First-principles data

NiPt (space group R-3m), ε_biax = +1% in the (11-20) plane
functional: GAM
net magnetization: 0.54 μ_B/atom
measured: unstrained NiPt (disordered, Fm-3m): saturation moment per atom 0.25 μB (disordered, vibrating sample magnetometer)

D03 GaFe3
functional: DFT-PBEsol
net magnetization: 1.47 μ_B/atom

RuMn2C6P6 (space group P-31m)
functional: DFT (r2SCAN)
remark: not the ground state
net magnetization: 0.67 μ_B/atom

AuV (space group P4/nmm)
functional: r²SCAN+SOC
net magnetization: 0.44 μ_B/atom

L12 PtMn3
functional: DFT-PBEsol
net magnetization: 0.43 μ_B/atom

anhydrous copper nitroprusside (CuFeC5N6O), ε_biax = -1.2% in the (001) plane
functional: DFT-PBEsol
net magnetization: 0.07 μ_B/atom

KGdTe2 (space group R-3m), -0.8% uniaxial strain along [0001]
functional: TASK
net magnetization: 1.75 μ_B/atom

Fe3Mn (space group P63/mmc)
functional: DFT (r2SCAN)
net magnetization: 3.08 μ_B/atom

Ga2Ti2La (space group I4/mmm)
functional: PBEsol+SOC
net magnetization: 0.35 μ_B/atom

Zn2Ti3Ge (space group P4/mmm)
functional: DFT (r2SCAN)
net magnetization: 0.20 μ_B/atom

AlRuSr2O6 (space group Fm-3m), (001)-plane biaxial strain: +1.5%, cell clamped out of plane
functional: DFT-PBEsol
remark: not the ground state
net magnetization: 0.26 μ_B/atom

vanadium(II) selenide (space group P63/mmc)
functional: MN12-SX
remark: not the ground state
net magnetization: 1.50 μ_B/atom